DFT results

C8H20AuF6N4P (C2/m) was studied in HSE06+D3, where its shortest bond length from Au to its first coordination sphere equals 2.052 Å and its largest Au–ligand distance in the first coordination shell equals 2.052 Å.
Ti2V2C3N (R-3m) was studied in optB88-vdW (remark: doubtful: it includes the strain energy of another functional's geometry), where its formation energy from the elements equals -1.03 eV atom⁻¹.
Cs2PbTe2 (Ibam) was studied in PET-MAD-S 1.6 (machine-learned potential), where its formation energy from the elements equals -1.00 eV atom⁻¹.
Within DFT-HSE06, Pb2ZrSnO6 (P4/mmm) is found to have a unit cell dimension a of 4.125 Å, a cell parameter along the c axis of 8.175 Å, a crystal density of 8.598 g/cc and an avg. NN distance r_NN of 2.210 Å.
Within DFT-PBEsol, NiAlSn (F-43m) (constrained to the NiAlGe lattice) is found to have a magnetization M of 0.00 Bohr magnetons per atom.
HfTi2Zn3 (P4/mmm) was studied in DFT-PBEsol, where its elastic modulus C44 equals 98.83 GPa and its isotropic Poisson ratio (VRH) equals 0.320.
NbW2S5Te (Cm) ((010)-plane biaxial strain: -1%) was studied in r2SCAN+D3(BJ), where its volume equals 19.4 Å³/atom.
Fe3CoMnNi (P4mm) (+1.6% equibiaxial strain in (001), other strain components zero) was studied in DFT-PBEsol, where its magnetization M equals 1.86 Bohr magnetons per atom.
Rb2KAg3Sb2 (R-3m) ((10-10)-plane biaxial strain: +2%) was studied in PET-OMat-S (machine-learned potential), where its volume equals 35.3 Å³/atom.
Within MVS, Ba2AgAu4Sb3 (P-4m2) (+2.25% uniaxial deformation along [110], cell otherwise fixed) is found to have a mean density of states in a window of roughly ±0.2 eV centred on E_F of 0.260 states/eV per atom.
MgCdS2 (P3m1) was studied in evGW0@r2SCAN, where its theoretical minimum direct band gap equals 3.642 eV.
Nb5W4Mo (P4/mmm) was studied in DFT-HSE06, where its volume equals 16.6 Å³/atom.